First-principles data

MgCdBe2Se4 (P3m1, trigonal)
functional: GGA-PBEsol
mean electron mass: 0.17 m_e

Ba2Ag2ZnO2Se2 (I4/mmm, tetragonal)
functional: r²SCAN+D3(BJ)
mean electron mass: 0.17 m_e

CdSbO2F (P21/m)
functional: DFT-LDA
mean electron mass: 0.80 m_e

Ba4PbBr10 (I4/m)
functional: GLLB-SC
mean electron mass: 1.61 m_e

ZrSiC2 (P3m1, trigonal)
functional: r²SCAN
mean electron mass: 0.33 m_e

CH4N2Se (P-421m, tetragonal), +3% (001) biaxial strain, out-of-plane dimension fixed
functional: rVV10
remark: doubtful
mean electron mass: 1.76 m_e

InAlO3 (R3c, rhombohedral), -1.5% isotropic strain within the (0001) plane
functional: optB88-vdW
mean electron mass: 0.31 m_e

Sc2Se2Te (Immm, orthorhombic), +1% isotropic strain within the (001) plane
functional: GGA-PBEsol
remark: doubtful
mean electron mass: 0.43 m_e